First-principles data

1. amorphous In-Ga-Zn oxide (In:Ga:Zn = 1:4:1), 21 non-hydroxyl O atoms (those within 4 Å of the defect) at an O vacancy holding two H (charge +2; as one H on metal and a hydroxyl; the missing O was bonded to 1 In, 1 Ga and 1 Zn; nearest metals Ga at 2.1 Å, Zn at 2.2 Å, In at 2.7 Å, Ga at 2.8 Å and Zn at 3.1 Å): r2SCAN meta-GGA (remark: not checked against measurements; a learned potential made the glass; without the cell's charged background, about 0.2 eV higher per unit of positive charge) average initial-state O 1s core-level binding energy shift relative to the same atoms in the defect-free structure 0.26 eV
2. amorphous In-Ga oxide (In:Ga = 3:1), 10 O atoms (those within 4 Å of the defect) at interstitial H (charge -1; as H on metal; nearest metals In at 1.8 Å, In at 2.1 Å, In at 2.8 Å, In at 2.9 Å and In at 3.5 Å): r2SCAN meta-GGA (remark: not checked against measurements; a learned potential made the glass; usually not the lowest form at this charge; without the cell's charged background, about 0.2 eV higher per unit of positive charge) average initial-state O 1s core-level binding energy shift relative to the same atoms in the defect-free structure 0.00 eV
3. amorphous In-Ga-Zn oxide (In:Ga:Zn = 1:1:2), 12 O atoms (those within 4 Å of the defect) at an O vacancy holding one H (charge -1; as H on metal; the missing O was bonded to 2 In and 2 Zn; nearest metals Zn at 1.7 Å, Zn at 2.0 Å, In at 2.1 Å, In at 2.1 Å and In at 3.1 Å): r2SCAN meta-GGA (remark: not checked against measurements; a learned potential made the glass; it may ionize in a larger cell; metals trap two of the electrons, and in HSE06 such forms are almost never as stable as charge +1; without the cell's charged background, about 0.2 eV higher per unit of positive charge) average initial-state O 1s core-level binding energy shift relative to the same atoms in the defect-free structure -0.22 eV
4. non-crystalline In–Ga–Zn oxide with [In]:[Ga]:[Zn] = 1:3:6, 12 O atoms (those within 4 Å of the defect) at an O vacancy (charge 0; the missing O was bonded to 1 Ga and 3 Zn; nearest metals Zn at 1.4 Å, Ga at 1.6 Å, Zn at 2.4 Å, Zn at 2.6 Å and Zn at 3.3 Å): r2SCAN meta-GGA (remark: not checked against measurements; a learned potential made the glass; includes a lasting rearrangement of the glass) average initial-state O 1s core-level binding energy shift relative to the same atoms in the defect-free structure -0.11 eV
5. amorphous Ga-Zn-O with Ga:Zn = 1:5, 13 non-hydroxyl O atoms (those within 4 Å of the defect) at interstitial H (charge +1; as a hydroxyl; nearest metals Zn at 2.4 Å, Ga at 2.5 Å, Zn at 2.6 Å, Zn at 2.6 Å and Zn at 2.8 Å): r2SCAN meta-GGA (remark: not checked against measurements; a learned potential made the glass; includes a lasting rearrangement of the glass; without the cell's charged background, about 0.2 eV higher per unit of positive charge) average initial-state O 1s core-level binding energy shift relative to the same atoms in the defect-free structure 0.00 eV
6. non-crystalline In–Ga–Zn oxide with [In]:[Ga]:[Zn] = 2:3:1, 11 non-hydroxyl O atoms (those within 4 Å of the defect) at interstitial H (charge -1; as a hydroxyl; nearest metals In at 2.6 Å, In at 2.7 Å, In at 2.7 Å, In at 2.8 Å and In at 2.9 Å): r2SCAN meta-GGA (remark: not checked against measurements; a learned potential made the glass; it may ionize in a larger cell; metals trap two of the electrons, and in HSE06 such forms are almost never as stable as charge +1; includes a lasting rearrangement of the glass; without the cell's charged background, about 0.2 eV higher per unit of positive charge) average initial-state O 1s core-level binding energy shift relative to the same atoms in the defect-free structure -0.13 eV
7. amorphous In-Ga-Zn oxide (In:Ga:Zn = 2:1:2), 12 non-hydroxyl O atoms (those within 4 Å of the defect) at interstitial H (charge +1; as a hydroxyl; nearest metals Ga at 2.5 Å, Ga at 2.5 Å, Zn at 2.6 Å, In at 2.7 Å and In at 2.7 Å): r2SCAN meta-GGA (remark: not checked against measurements; a learned potential made the glass; includes a lasting rearrangement of the glass; without the cell's charged background, about 0.2 eV higher per unit of positive charge) average initial-state O 1s core-level binding energy shift relative to the same atoms in the defect-free structure -0.13 eV
8. non-crystalline In–Ga–Zn oxide with [In]:[Ga]:[Zn] = 5:1:3, 12 O atoms (those within 4 Å of the defect) at an O vacancy (charge 0; the missing O was bonded to 2 In and 2 Zn; nearest metals Zn at 1.6 Å, Zn at 1.7 Å, In at 2.0 Å, In at 2.3 Å and Ga at 3.3 Å): r2SCAN meta-GGA (remark: not checked against measurements; a learned potential made the glass; the structure isn't a minimum in HSE06) average initial-state O 1s core-level binding energy shift relative to the same atoms in the defect-free structure 0.05 eV